Calculated properties

With ωB97X-D3(BJ), we obtain for the product complex of the gas-phase protolysis Sb(N(CH3)2)3 + N2H4 → Sb(N(CH3)2)2(NH2NH) + HN(CH3)2 (singlet) a Sb–N distance (bond broken in the reaction) of 2.76 Å, a MBO(Sb–N) for the bond broken during the reaction of 0.12, a H–N distance (bond broken in the reaction) of 2.78 Å, a MBO(H–N) for the bond broken during the reaction of 0.00, a Sb–N separation for the bond created by the reaction of 2.05 Å and a Mayer bond order (MBO) of the Sb–N bond created during the reaction of 0.97.